Simulation summary

Calculations on Co substituting for Ir (4-fold site) in Mg2Ir5AlB2 in P4/mbm (1 in 20) with DFT (PBEsol) yield a density of states N(E) averaged over approximately E_F ± 0.4 eV of 0.335 states/eV per atom. Calculations on a thin film exposing the (001) face of RuSn₂Y (film thickness ~11 Å, plane indexed on the ordered lattice) with TM yield a calculated energy gap of 0.00 eV. With r²SCAN+D3(BJ), we obtain for a neutral vacancy on the Cd sublattice (V(Cd)) (site 2 of 5) in Cd₅S₆Zn in #6 (24-atom supercell) (remark: doubtful: the moment doesn't fit the electron count, so bands are partly filled on this k-mesh) a calculated largest gap near E_F of 1.524 eV and a calculated E_gap (HOMO-LUMO) of 0.000 eV. With HSE12, we obtain for Ni₄O₈Zn in #166 (remark: not the ground state) a largest atomic spin magnetic moment of 1.760 Bohr magnetons. Calculations on a neutral Ni-on-Co antisite in CoNi2Cu in P4/mmm (32-atom cell) with r2SCAN meta-GGA yield an average outward relaxation of the first-neighbor shell around the defect of 0.001 Å and a maximum displacement of a host atom from its unrelaxed position of 0.011 Å. Calculations on Ga substituting for In (Ga(In)) in CuInMgTe₃ in #8 (1 of 6 replaced) with r²SCAN0 yield a calculated largest gap near E_F of 2.318 eV and a calculated E_gap (HOMO-LUMO) of 2.318 eV. Calculations on Pd substituting for Ir (Pd(Ir)) in Al₂IrV in #225 (1 of 8 replaced) with DFT (PBEsol) yield a density of states N(E) averaged over approximately E_F ± 0.4 eV of 0.561 states/eV per atom, a spin polarisation near the Fermi level of 62.99 %, a total spin magnetic moment of the cell of 21.32 Bohr magnetons and a largest atomic spin magnetic moment of 2.046 Bohr magnetons. With HSE06 hybrid DFT, we obtain for the (001) surface of CoNi2Sn4 in C2/m (10.0 Å film) a density of states N(E) averaged over approximately E_F ± 0.2 eV of 0.332 states/eV per atom.